First-principles data

We ran RPBE on r2SCAN geometries on Zn migration by the interstitial mechanism in HfB2 in P6/mmm (remark: not checked against measurements) and found that its energy of the true interstitial relative to the lowest-energy configuration, in which it occupies a host site is 3.36 eV.